DFT results

orthorhombic BiInLiO$_{4}$ [#74]
functional: DFT (r2SCAN)
formation energy from the elements: -1.5 eV/atom

tetragonal Cl$_{2}$FrHg [#107]
functional: r2SCAN+rVV10
formation energy from the elements: -1.4 eV/atom

monoclinic Ba$_{2}$O$_{18}$Ru$_{4}$Ti$_{3}$ [#14]
functional: DFT (r2SCAN)
formation energy from the elements: -2.2 eV/atom

orthorhombic Al$_{2}$Ca$_{3}$Cu$_{2}$ [#57]
functional: DFT (r2SCAN)
formation energy from the elements: -0.2 eV/atom

trigonal Ba$_{3}$Fe$_{2}$O$_{9}$Y [#164]
functional: r2SCAN+U
formation energy from the elements: -2.5 eV/atom

cubic Mg$_{23}$SiY$_{6}$ [#225]
functional: DFT (r2SCAN)
formation energy from the elements: -0.1 eV/atom

monoclinic F$_{2}$LiNbO$_{2}$ [#14]
functional: DFT (r2SCAN)
formation energy from the elements: -3.1 eV/atom

orthorhombic Bi$_{3}$O$_{7}$Pt [#20]
functional: DFT (r2SCAN)
formation energy from the elements: -1.1 eV/atom

orthorhombic Au$_{2}$Ga$_{3}$Hf$_{2}$IrZr [#38]
functional: DFT (r2SCAN)
formation energy from the elements: -0.7 eV/atom

monoclinic Br$_{4}$InLiPb [#11]
functional: r2SCAN+rVV10
formation energy from the elements: -1.1 eV/atom

triclinic vanadium(IV) carbonate (V(CO$_{3}$)$_{2}$) [#2]
functional: r2SCAN+U+rVV10
formation energy from the elements: -1.7 eV/atom

tetragonal Ag$_{3}$GePd$_{12}$ [#123]
functional: DFT (r2SCAN)
formation energy from the elements: -0.1 eV/atom

orthorhombic Pd$_{4}$TiV [#47]
functional: DFT (r2SCAN)
formation energy from the elements: -0.5 eV/atom

Ni4AuS8 [F-43m]
functional: DFT (r2SCAN)
formation energy from the elements: -0.3 eV/atom

trigonal CrO$_{6}$PaSi [#163]
functional: r2SCAN+U
formation energy from the elements: -2.9 eV/atom

cubic GaHfPt$_{2}$ [#225]
functional: DFT (r2SCAN)
formation energy from the elements: -0.9 eV/atom

hexagonal IrLa$_{2}$Si$_{3}$ [#191]
functional: DFT (r2SCAN)
formation energy from the elements: -1.0 eV/atom

rhombohedral Ac$_{3}$CeCs$_{4}$Se$_{8}$ [#166]
functional: r2SCAN+rVV10
formation energy from the elements: -2.1 eV/atom

tetragonal CoFeGeZn [#119]
functional: DFT (r2SCAN)
formation energy from the elements: 0.1 eV/atom

tetragonal InPd$_{6}$Sc [#123]
functional: DFT (r2SCAN)
formation energy from the elements: -0.7 eV/atom

Bi4VTe7 [P-3m1]
functional: r2SCAN+rVV10
formation energy from the elements: -0.3 eV/atom

orthorhombic Cu$_{2}$S$_{3}$Ti [#36]
functional: DFT (r2SCAN)
formation energy from the elements: -0.9 eV/atom

PuTa6Cl18 [R-3]
functional: r2SCAN+U
formation energy from the elements: -1.7 eV/atom

monoclinic Al$_{11}$FeY [#12]
functional: DFT (r2SCAN)
formation energy from the elements: -0.2 eV/atom

rhombohedral ClH$_{2}$Tm [#166]
functional: r2SCAN+rVV10
formation energy from the elements: -1.5 eV/atom

orthorhombic Ru$_{5}$VZr$_{6}$ [#71]
functional: DFT (r2SCAN)
formation energy from the elements: -0.6 eV/atom

tetragonal Ag$_{3}$AlGa$_{4}$La$_{2}$ [#115]
functional: DFT (r2SCAN)
formation energy from the elements: -0.5 eV/atom

orthorhombic B$_{6}$Ta$_{3}$V$_{2}$ [#65]
functional: DFT (r2SCAN)
formation energy from the elements: -0.9 eV/atom

tetragonal Ru$_{2}$Sc$_{3}$Zn [#123]
functional: DFT (r2SCAN)
formation energy from the elements: -0.6 eV/atom

tetragonal CaIrSc [#129]
functional: DFT (r2SCAN)
formation energy from the elements: -0.7 eV/atom

Ti2I3Br3 [Pm]
functional: r2SCAN+U+rVV10
formation energy from the elements: -1.2 eV/atom

Hf4MnPd3 [P4/mmm]
functional: DFT (r2SCAN)
formation energy from the elements: -0.5 eV/atom